{"compound": "Cs4Au3Ag", "space_group": "Pmm2", "system": "Zn substituting for Ag, 1 in 4", "method": "hybrid DFT (HSE06)", "remark": "doubtful: it includes the strain energy of another functional's geometry", "substitution energy [eV]": -0.03}
{"compound": "Pt₅Cu(110)", "space_group": "#12", "system": "10.7 Å thick film", "method": "HSE12s", "remark": "doubtful: it includes the strain energy of another functional's geometry", "surface energy [J/m2]": 1.86}
{"compound": "TiWRh₃Co₃", "space_group": "#115", "system": "neutral Rh-on-Ti antisite defect (Rh(Ti)), 32-atom host supercell, chemical potentials taken from the elemental phases", "method": "hybrid DFT (HSE06)", "remark": "doubtful: it includes the strain energy of another functional's geometry", "defect formation energy [eV]": 4.13}
{"compound": "Ba₃Mg₄La(110)", "space_group": "#123", "system": "11.7 Å thick film", "method": "DFT (PBEsol)", "surface energy [J/m2]": 0.55}
{"compound": "Co₂PdNi₄(112̄0)", "space_group": "#160", "system": "5.0 Å thick film", "method": "DFT (PBEsol)", "density of states within about 0.2 eV of the Fermi level [states/eV per atom]": 1.517, "spin polarisation near the Fermi level [%]": -76.15, "largest spin moment on one atom [μB]": 1.936}
{"compound": "Ta5Nb4Ru", "space_group": "P4/mmm", "system": "(110) surface, 9.1 Å film", "method": "hybrid DFT (HSE06)", "work function [eV]": 4.65}
{"compound": "CdO", "system": "(110) slab, film thickness ~11 Å", "method": "DFT (LDA)", "density of states within about 0.2 eV of the Fermi level [states/eV per atom]": 0.119}
{"compound": "Rh3Ga2Al2", "space_group": "R-3m", "system": "(0001) surface, 13.5 Å film", "method": "hybrid DFT (HSE06)", "computed band gap [eV]": 0.00}